DFT results

Compound, System, Theory, Remark, X-ray absorption cross-section σ at O K-edge peak 1 of 2 [Mb], σ_abs at O K-edge peak 2 of 2 [Mb]
amorphous InGaZnO4 of low density (5.53 g/cm³), "O atom (neighbours Ga at 1.85 Å (which has 4 O), Zn at 1.87 Å (3 O), Ga at 2.13 Å (5 O), In at 2.28 Å (6 O)), defect-free, quenched sample 3, 1 eV broadening, energy scale calibrated to ZnO's measured peak", r²SCAN with half a core hole, not checked against measurements; a learned potential made the glass, 1.08, 1.14